{"compound": "Mg₃Au₄", "space_group": "R3̄", "method": "DFT (r2SCAN)", "states at the Fermi level [per eV per atom]": 0.27}
{"compound": "LaTaN₃", "space_group": "P1", "method": "DFT (r2SCAN)", "hole mass (at 4° from the normal to the ac plane) [m_e]": 0.93, "hole mass (at 2° from [101]) [m_e]": 1.6, "hole mass (at 27° from a) [m_e]": 3.0}
{"compound": "CaYMg₄", "space_group": "F4̄3m", "method": "DFT (r2SCAN)", "nearest neighbours (Mg–Mg) [Å]": 3.04, "nearest neighbours (Y–Mg) [Å]": 3.58, "nearest neighbours (Ca–Mg) [Å]": 3.59}
{"compound": "Ti2Co3Zn", "space_group": "P4/mmm", "method": "DFT (r2SCAN)", "mean Bader charge (Ti) [e]": 1.36, "mean Bader charge (Co) [e]": -0.91, "mean Bader charge (Zn) [e]": 0.01}
{"compound": "Y₂GaSnGe", "space_group": "Pmmn", "method": "DFT (r2SCAN)", "volume [Å³ per atom]": 23}
{"compound": "6R-TaSe₂", "method": "r2SCAN+rVV10", "log moment slope with log volume": 1.33, "hydrostatic bulk modulus [GPa]": 37.0, "measured": "TaSe2 (phase not stated): bulk modulus 44 GPa"}
{"compound": "K₄BaH₆", "space_group": "Cmcm", "method": "DFT (r2SCAN)", "electron density of states mass [m_e]": 0.75, "effective density of conduction states at 300 K [per cm³]": 1.6e+19, "distance to the next conduction band [eV]": 0.00, "hole mass [m_e]": 4.7, "hole density of states mass [m_e]": 10, "effective density of valence states at 300 K [per cm³]": 8.4e+20}
{"compound": "KFeAlH₆", "space_group": "P312", "method": "r2SCAN shifted to the HSE06 gap", "refractive index at 589 nm (across c)": 1.95, "refractive index at 589 nm (along c)": 1.78}
{"compound": "C₁₄H₂₄AuKN₂O₆S₂", "space_group": "P1̄", "method": "r2SCAN+rVV10", "field gradient Vzz (K) [×10²¹ V/m²]": 2.15, "field gradient's asymmetry (K)": 0.74, "quadrupole coupling size (K) [MHz]": 3.14, "highest NQR line (K) [MHz]": 1.71, "field gradient Vzz (N) [×10²¹ V/m²]": -6.46, "field gradient's asymmetry (N)": 0.31}
{"compound": "KCoCdH₆", "space_group": "P312", "method": "DFT (r2SCAN)", "distance to the next valence band [eV]": 0.00}
{"compound": "LaAgAl₂", "space_group": "Cmcm", "method": "DFT (r2SCAN)", "absorption of a small sphere in water (400 to 700 nm) [μm²/μm³]": 20, "absorption of a small sphere in water (700 to 1350 nm) [μm²/μm³]": 7.2}
{"compound": "C₅H₅CdIN₆O", "space_group": "P2₁/c", "method": "r2SCAN+rVV10", "computed least direct gap [eV]": 2.58, "computed band gap with spin-orbit coupling [eV]": 2.38}
{"compound": "K₃Eu(BO₃)₂", "space_group": "Pnnm", "method": "DFT (r2SCAN)", "net magnetic moment [μB per atom]": 0.5}
{"compound": "VCo₃Zn₂", "space_group": "Cmmm", "method": "DFT (r2SCAN)", "volume [Å³ per atom]": 12}
{"compound": "WMoRhPt", "space_group": "Pmmm", "method": "DFT (r2SCAN)", "formation energy [eV per atom]": -0.2}
{"compound": "Ca₄PdPt₂Ag", "space_group": "R3̄m", "method": "DFT (r2SCAN)", "states at Fermi level with spin-orbit coupling [per eV per atom]": 0.28}
{"compound": "NbO₂I", "space_group": "Pnma", "method": "r2SCAN+rVV10", "hole density of states mass [m_e]": 1.9, "effective density of valence states at 300 K [per cm³]": 6.5e+19, "distance to the next valence band [eV]": 0.00}
{"compound": "MnPt₂Cu₅", "space_group": "Pbam", "method": "DFT (r2SCAN)", "mean Bader basin volume (Mn) [Å³]": 10.3, "mean Bader basin volume (Pt) [Å³]": 18.4, "mean Bader basin volume (Cu) [Å³]": 11.2}
{"compound": "NaSbTeSe", "space_group": "R3m", "method": "r2SCAN+rVV10 shifted to the HSE06 gap", "refractive index at 589 nm (across c)": 5.14, "refractive index at 589 nm (along c)": 3.78}
{"compound": "C₂₀H₂₂Br₂I₂N₈O₄S₂", "space_group": "P1̄", "method": "r2SCAN+rVV10", "electron density of states mass [m_e]": 7.7, "effective density of conduction states at 300 K [per cm³]": 5.3e+20, "distance to the next conduction band [eV]": 0.09, "hole mass [m_e]": 16, "hole density of states mass [m_e]": 10, "effective density of valence states at 300 K [per cm³]": 8.2e+20}
{"compound": "LaAg₂Cl₅", "space_group": "C2/c", "method": "hybrid DFT (HSE06)", "computed band gap [eV]": 4.2}
{"compound": "(NF₄)(BF₄)", "space_group": "Pbcm", "method": "r2SCAN+rVV10 shifted to the HSE06 gap", "onset of direct absorption at 1 per μm [eV]": 7.20, "computed onset above band gap [eV]": 0.12, "onset of direct absorption at 10 per μm [eV]": 7.37, "direct absorption at 589 nm [per μm]": 0.00, "efficiency of an ideal solar cell 0.5 μm thick by direct absorption [%]": 0.0}
{"compound": "La₂Ni₄SbAs₃", "space_group": "P4̄m2", "method": "DFT (r2SCAN)", "absorption of a small sphere in water (400 to 700 nm) [μm²/μm³]": 17, "absorption of a small sphere in water (700 to 1350 nm) [μm²/μm³]": 7.7}
{"compound": "Nb₂MnSi₂", "space_group": "P4/mbm", "method": "DFT (r2SCAN)", "electrons per atom (filled shells, Nb 4d)": 4.6, "band centre from the Fermi level (filled shells, Nb 4d) [eV]": -2.69, "electrons per atom (filled shells, Mn 3d)": 5.6, "band centre from the Fermi level (filled shells, Mn 3d) [eV]": -2.68, "electrons per atom (filled shells, Si 3p)": 2.8, "band centre from the Fermi level (filled shells, Si 3p) [eV]": -4.12}
{"compound": "Mg3RuRh2Ga3", "space_group": "P-62m", "method": "DFT (r2SCAN)", "unscreened plasma energy of free electrons [eV]": 4.60, "least unscreened plasma energy over polarisations [eV]": 3.87, "lowest plasmon [eV]": 16.59, "plasmonic quality −ε1/ε2 at 633 nm": 0.22, "sunlight absorbed by an opaque piece [%]": 37, "daylight through a 10 nm film [%]": 27}
{"compound": "Zr₂Co₅GaB₂", "space_group": "P4/mbm", "method": "DFT (r2SCAN)", "states at the Fermi level [per eV per atom]": 0.36}
{"compound": "Mg₄NiBi", "space_group": "C2/c", "method": "DFT (r2SCAN)", "colour CIELAB (L*)": 80, "colour CIELAB (a*)": 0.00, "colour CIELAB (b*)": -1, "colour CIELAB (C*)": 1}
{"compound": "KZnCrCl₆", "space_group": "P3̄1c", "method": "r2SCAN+U+rVV10", "energy above hull [meV/atom]": 20, "density [g/cm³]": 2.67}
{"compound": "Rb₂ScInTe₄", "space_group": "I4̄2m", "method": "r2SCAN+SOC", "valence spin splitting [meV]": 97, "conduction spin splitting [meV]": 2}
{"compound": "Rb₃TlPa₂Se₆", "space_group": "C2/m", "method": "r2SCAN+rVV10", "nearest neighbours (Pa–Se) [Å]": 2.71, "nearest neighbours (Tl–Se) [Å]": 3.22, "nearest neighbours (Rb–Se) [Å]": 3.30}
{"compound": "V₂Ni₉Sn", "space_group": "P4/mmm", "method": "DFT (r2SCAN)", "volume [Å³ per atom]": 11}
{"compound": "Cs₂AmF₈", "space_group": "I4/mmm", "method": "DFT (r2SCAN)", "site moments (Am) [μB]": 3.20, "site moments (F) [μB]": -0.07}